PtRuNi2Si2Ge2 in P1, 2 + 2 superlattice | DFT-PBE | average bond length from Ge to its 8 closest atoms: 2.609 angstrom